Task: estimate the r2SCAN0+SOC result for Cd4 S3 Se1 (P3m1).
Answer: computed bandgap 2.5 eV

Task: estimate the WC result for Sc3TiAu4 (P4/mmm) (on the lattice of Sc3TiIr4).
Answer: computed bandgap 0.0 eV

Task: estimate the HSE06 hybrid DFT result for gallium niobate (C2/m).
Answer: computed bandgap 5.1 eV

Q: What does HSE06 hybrid DFT give for Mo1 Si2 Ti3 (Fmm2) (under uniaxial strain of +2% in the [010] direction)?
A: The computed bandgap is 0.0 eV.